Computed values

Br3 Cl1 Na4 in No. 221 by r2SCAN => mh* (harmonic average over directions) 1.091 m_e
yttrium indium aluminum nitride YInAlN3 in No. 156, -3% biaxial (0001) strain at constant perpendicular cell length by r2SCAN => mh* (harmonic average over directions) 0.714 m_e